{"formula": "RbH2OF", "sg": "Pnma", "case": "Cl substituting for F, 1 in 8", "xc": "DD-RSH-CAM", "calculated widest band gap in the vicinity of the Fermi level [eV]": 10.17, "calculated E_LUMO − E_HOMO [eV]": 10.17}